HoNi4Au (F-43m): theory against experiment

Lattice constant a
- calculated, PBEsol: 6.854 Å
- experiment: 6.999 Å (MgSnCu4 type, X-ray powder diffraction)
- experiment: 7.034 Å (MgSnCu4 type, X-ray diffraction)